{"formula": "NbMoGe₄", "sg": "#123", "xc": "GGA-PBEsol", "room-temperature resistivity [μΩ cm]": 22.0}